We ran r²SCAN+rVV10 on rev-vdW-DF2 geometries on an ordered monolayer of the amine C10H6F17N (R-NH2 → RNH2*, R = 1H,1H,2H,2H-perfluorodecyl) on bare Cu(110) (2.79 molecules per nm², 1 per cell) (remark: this kind of calculation missed its lab check; such changes were mostly too negative; a thicker slab binds a little more weakly) and found that its Φ_coated − Φ_uncoated is -1.04 eV.
When an ordered monolayer of the carboxylic acid C12H22O2 (R-COOH → RCOO* + ½ H2, R = undec-10-enyl) on (111) face of bare rhodium (packing density 4.6 molecules/nm², 2 per supercell) is calculated with BEEF-vdW on rev-vdW-DF2 geometries (remark: this kind of calculation missed its lab check; such changes were mostly too negative), the Φ_coated − Φ_uncoated is -1.09 eV.
When an ordered monolayer of the alkyne C12H5F17 (Si-H* + R-C≡CH → Si-CH=CHR*, R = 1H,1H,2H,2H-perfluorodecyl) on Si(110) with every atop Si site capped by one H atom (packing density 2.39 molecules/nm², 1 per supercell) is calculated with BEEF-vdW on rev-vdW-DF2 geometries (remark: this kind of calculation missed its lab check; such changes were mostly too negative), the Φ_coated − Φ_uncoated (step in E_vac at zero band bending) is 0.55 eV.
When an ordered monolayer of the silanetriol C11H24O3Si (O-H* + R-Si(OH)3 → O-Si(OH)2R* + H2O, R = undec-10-enyl) on 4H-SiC(0001), with one OH on each top Si atom (4.88 molecules per nm², 2 per cell) is calculated with optB88-vdW on rev-vdW-DF2 geometries (remark: this kind of calculation missed its lab check; on the hexagonally stacked one of this polytype's two terraces; such changes were mostly too negative; the silanes aren't cross-linked; the uncoated slab has two close forms, which differ in work function), the Φ_coated − Φ_uncoated (step in E_vac at zero band bending) is 0.24 eV.